Computed values

otherwise H-saturated Si(110), reaction SnH4(g) → SnH3* + H* (dissociative adsorption) at two top atoms that surface each other across a trough (bare Si and bare Si), 1.25 nm² cell
functional: rev-vdW-DF2//r2SCAN+rVV10
remark: not checked against measurements
adsorption energy before reaction (negative if bound): -0.21 eV
reaction energy (from the separated reactants to the product): -2.66 eV